DFT results

Calculations on the (001) tungsten digermanide surface (I4/mmm) (slab: large) with DFT (r2SCAN) yield an Ead of H using r²SCAN of -0.25 eV, a r2SCAN Ead(OH) of -0.412 eV and an E_ads(H) − E_ads(OH) (r²SCAN) of 0.16 eV.
Calculations on the (100) TcCa2N3 surface (C2/c) with DFT (r2SCAN) yield an Ead of H using r²SCAN of -0.56 eV, an Ead of S using r²SCAN of -2.11 eV and an E_ads(H) − E_ads(S) (r2SCAN) of 1.55 eV.
Calculations on the (114) ZrAl3-type InPd3 surface with DFT (r2SCAN) yield an Ead of H using r²SCAN of -0.60 eV, an Ead of O using r²SCAN of 1.43 eV and an E_ads(H) − E_ads(O) (r2SCAN) of -2.03 eV.
Calculations on NbW8 (R-3) (slab: large) with DFT (r2SCAN) yield an Ead of H using r²SCAN of -0.94 eV, an Ead of Cl using r²SCAN of -2.17 eV and an E_ads(H) − E_ads(Cl) (r2SCAN) of 1.23 eV.
Calculations on the (100) surface of Mn11Pb8 (Pnma) with DFT (r2SCAN) yield an Ead of H using r²SCAN of -0.60 eV, an Ead of Cl using r²SCAN of -2.24 eV and an E_ads(H) − E_ads(Cl) (r2SCAN) of 1.65 eV.
With DFT (r2SCAN), we obtain for the (0001) surface of 1T-TaS2 (P-3m1) an Ead of H using r²SCAN of 0.95 eV.
With DFT (r2SCAN), we obtain for the (101) Pt2RhBa6 surface (Pnnm) an Ead of H using r²SCAN of -0.624 eV, a r2SCAN Ead(CO) of -1.65 eV and an E_ads(H) − E_ads(CO) (r²SCAN) of 1.03 eV.
With DFT (r2SCAN), we obtain for SrCuSb (P63/mmc) an Ead of H using r²SCAN of -0.967 eV.